Computed values

We ran DFT (r2SCAN) on Li4RhH4F (I4/m) and found that its formation energy per atom is -0.84 eV/atom.
We ran r2SCANh on Mg₇Be₈GaS₁₆ (#3) and found that its magnetic moment per atom is 0.00 μB/atom.
When Fe₇Cu₆Si₃ (#123) is calculated with DFT (r2SCAN), the bulk modulus B_0 is 178 GPa.
We ran DFT (r2SCAN) on a neutral Mn vacancy in Th3MnSi5 (P6/mmm) (Mn-rich) and found that its formation energy E_f is 0.74 eV.
When cubic perovskite CsCdBr3 (Pm-3m) is calculated with r2SCAN+rVV10, the shear modulus is 16 GPa and the elastic modulus (E) is 40 GPa. In experiments on CsCdBr3 (P63/mmc), the shear modulus is 7.7 GPa (G66, approximate).
When GaCl₂F (#176) is calculated with hybrid DFT (HSE06), the computed minimum direct energy gap is 5.37 eV.
We ran DFT (r2SCAN) on LaW₂SbO₉ (#15) and found that its volume per atom is 17.1 Å^3/atom.
When MnFeSi(101) (#62) is calculated with DFT (r2SCAN), the specific surface energy is 2.04 J/m^2.
When the (101) surface of Na6SbP (I41/amd) is calculated with DFT (r2SCAN), the specific surface energy is 0.39 J/m^2.
When Rb₂As₂P (#69) is calculated with r2SCAN+rVV10, the formation energy per atom is -0.53 eV/atom.
We ran DFT (r2SCAN) on W₂AlSi₃ (#99) and found that its shear modulus is 158 GPa and its elastic modulus (E) is 381 GPa.
We ran DFT (r2SCAN) on TiVC₂ (#141) and found that its formation energy per atom is -0.76 eV/atom.
When PdPt₅(13-1) (#12) is calculated with DFT (r2SCAN), the electron work function is 5.62 eV.
We ran DFT (PBEsol) on the (001) surface of Ca2NiSi3 (Fddd) (no spin) and found that its electron work function is 1.92 eV.
We ran r2SCAN+rVV10 on GeSi₂O₆ (#15) and found that its volume per atom is 13.4 Å^3/atom.
When LiAc2AgO4 (P4/mmm) is calculated with DFT (r2SCAN), the theoretical density is 8.14 g/cm³ and the cohesive energy is 5.44 eV/atom.
We ran r2SCAN+rVV10 on ScGaS₃(010) (#36) and found that its specific surface energy is 0.14 J/m^2.
We ran DFT (r2SCAN) on NaBa₄Lu₃H₆O₆ (#65) and found that its formation energy per atom is -2.12 eV/atom.
We ran DFT (r2SCAN) on Ta₃C₂N (#194) and found that its magnetic moment per atom is 0.00 μB/atom.
We ran DFT (r2SCAN) on CrCo₂Pd₄ (#12) and found that its computed band-gap energy is 0.00 eV.
When Ba₂Sr₂Ni₈CrV₇O₃₂ (#1) is calculated with r2SCAN+U, the formation energy per atom is -2.25 eV/atom.
When CdBeSe₂ (#122) is calculated with r2SCAN+rVV10, without spin-orbit coupling, at 300 K, the electron DOS mass is 0.19 mₑ and the hole density-of-states effective mass is 0.78 mₑ.
We ran hybrid DFT (HSE06) on Tl₃VO₄ (#173) and found that its computed minimum direct energy gap is 3.52 eV and its computed band-gap energy (incl. SOC) is 3.18 eV.
When Ba₇PbO₈ (#160) is calculated with DFT (r2SCAN), the formation energy per atom is -2.57 eV/atom.